Computed values

formula & symmetry & case & method & remark & result \\
\hline
AuBiCaSe$_{3}$(001) surface & P2$_{1}$/m, monoclinic & film thickness 9.5 Å & HSE06 hybrid DFT & - & calculated band gap 1.22 eV \\
CdSSe$_{4}$Zn$_{4}$ & I$\bar{4}$m2, tetragonal & - & DFT (PBEsol) & without LO-TO splitting & highest zone-center phonon 292 cm-1 \\
AlInLa & P$\bar{6}$m2, hexagonal & - & PET-OMat-S (machine-learned potential) & without LO-TO splitting & highest zone-center phonon 256 cm-1 \\
HfTa4Si3 & I4/mcm & (101) surface, 11.3 Å film & DFT (PBEsol) & - & surface energy 2.22 J/m2 \\
HgC$_{4}$N$_{2}$H$_{4}$Br$_{2}$ & C2/m, monoclinic & C$_\text{N}$[0] center, 26 atoms per supercell & mTASK & - & calculated widest gap near the Fermi level 1.826 eV; calculated gap between filled and empty levels 0.987 eV \\
HfS$_{6}$SnTa & P3m1, trigonal & Se$_\text{S}$ center (site 3 of 6), substitution level 1/24 & PET-MAD-S 1.6 (machine-learned potential) & doubtful: it includes the strain energy of another functional's geometry & substitution energy 0.27 eV \\
ordered Hf$_{0.5}$Ti$_{0.5}$Se$_{2}$(110) surface & Imma, orthorhombic & film thickness 10.3 Å & GAM & - & ionization potential 5.40 eV \\
CuFeNiPd$_{8}$ & Cm, monoclinic & - & HSE06 hybrid DFT & - & magnetic moment 0.64 μB/atom \\
Bi$_{2}$Sc$_{3}$Se & C2/m, monoclinic & - & r2SCAN+SOC & - & density of states within about 0.4 eV of the Fermi level 0.459 states/eV per atom \\
Mn$_{4}$MoV & F$\bar{4}$3m, cubic & - & MGGAC & - & density of states within about 0.4 eV of the Fermi level 1.289 states/eV per atom \\
La4CoSb2 & Cmmm & - & HSE06 hybrid DFT & - & formation energy -0.74 eV/atom \\
Cr$_{4}$Mo$_{2}$V & C2/m, monoclinic & - & vdW-DF2 & - & density of states within about 0.4 eV of the Fermi level 0.678 states/eV per atom \\
MnCo4Al3 & R-3m & - & r2SCAN meta-GGA & - & magnetic moment 0.59 μB/atom \\
C$_{2}$Cr$_{4}$PZn & P$\bar{6}$m2, hexagonal & Cd$_\text{Zn}$ center, substitution level 1/4 & DFT (PBEsol) & - & density of states within about 0.4 eV of the Fermi level 0.885 states/eV per atom; spin polarisation near the Fermi level 0.30 %; net spin moment of the cell 0.155 μB; largest spin moment on one atom 0.240 μB \\
GaLa$_{2}$Pt(010) surface & P2$_{1}$/m, monoclinic & film thickness 13.0 Å & r2SCAN meta-GGA & - & work function 3.09 eV \\
Ba$_{2}$BiPd$_{4}$Sn$_{3}$ & P$\bar{4}$m2, tetragonal & Mg$_\text{Sn}$ center (4-fold site), substitution level 1/9 & PET-OMat-S (machine-learned potential) & - & substitution energy 0.16 eV \\
AgCa$_{2}$GaN & P2$_{1}$/m, monoclinic & - & BEEF-vdW & doubtful: it includes the strain energy of another functional's geometry & formation energy -0.54 eV/atom \\
K3BiO4 & P-1 & (110) surface, 7.6 Å film & HISS+SOC & - & ionization potential 5.75 eV \\
ScSbS3 & P21/m & - & r2SCAN+D3(BJ) & - & hole mass (harmonic mean over directions) 0.596 m_e \\
Cl$_{3}$Np(0001) surface & P6$_{3}$/m, hexagonal & film thickness 4.2 Å & LDA+U+SOC & - & electron affinity 3.36 eV \\
CdSe$_{3}$Zn$_{2}$ & P2$_{1}$/m, monoclinic & 2D form, 1-layer & r2SCAN+D3(BJ) & - & ionization potential 6.26 eV \\
AlAsCa$_{2}$Ge(010) surface & P2$_{1}$/m, monoclinic & film thickness 8.5 Å & HSE06 hybrid DFT & - & calculated smallest direct gap 0.902 eV \\
BiS$_{3}$Sb & C2/m, monoclinic & 2D form, thickness of 2 layers & vdW-DF2 & - & ionization potential 6.43 eV \\
InPPt$_{4}$ & P4/mmm, tetragonal & V$_\text{Pt}$[0] center, 24 atoms per supercell & MS0 & - & density of states within about 0.4 eV of the Fermi level 0.340 states/eV per atom \\
Ca3PClI2 & P4/mmm & - & PET-OMAD-S (machine-learned potential) & - & volume 30.2 Å³/atom \\
Co$_{5}$Ga & C2/m, monoclinic & - & AM05 & - & density of states within about 0.4 eV of the Fermi level 1.218 states/eV per atom; spin polarisation near the Fermi level -61.06 %; largest spin moment on one atom 1.529 μB \\
As$_{3}$Be$_{4}$Na & P4/mmm, tetragonal & H$_\text{i}$[0] center, 64 atoms per supercell & BEEF-vdW & doubtful: differences from other cells or methods may come from unequal k-meshes, smearings or other settings & largest spin moment on one atom 0.252 μB \\
O$_{3}$Po$_{4}$S$_{5}$ & P$\bar{4}$3m, cubic & - & r2SCAN meta-GGA & doubtful: the cell and its end members may not have kept one structure & energy of mixing from PoO2 and PoS2 in the Fm-3m structure 315.2 meV/atom \\
GaNaSi & P6$_{3}$/mmc, hexagonal & - & HSE06 hybrid DFT & - & calculated smallest direct gap 0.941 eV \\
Cl$_{6}$CoLiRb$_{2}$ & P$\bar{3}$m1, trigonal & - & r2SCAN+rVV10 & doubtful & electron effective mass 1.98 m_e \\
Al$_{2}$NiPd$_{3}$Zr$_{2}$ & P3m1, trigonal & V$_\text{Ni}$[0] center, 32 atoms per supercell & HSE06 hybrid DFT & - & density of states within about 0.4 eV of the Fermi level 0.475 states/eV per atom \\
Co$_{3}$Fe$_{4}$Ni$_{2}$Pt & P4mm, tetragonal & - & EAM (force field) & - & shear modulus (Hill average) 62.63 GPa; Young's modulus (Hill average) 168.6 GPa; elastic constant C11 212.1 GPa; elastic constant C12 172.5 GPa; elastic constant C13 164.6 GPa; elastic constant C33 211.6 GPa \\